| crystal | system | theory | WBI of the B–O bond to the leaving group | intrinsic atomic orbital partial charge on the central boron atom [e] | IAO-derived partial atomic charge on the O being displaced [e] |
|---|---|---|---|---|---|
| the second transition state in the aqueous cleavage of the B-O bond of BF2-OSi(OH)3 (a cluster model of borosilicate glass) by HF with H3PO4 | 3 further explicit waters, etchant at 1 mol/L, its parts already together, associative path; at this point: H transfer | ωB97M-V/SMD//B3LYP-D4 | 0.64 | 1.08 | -0.80 |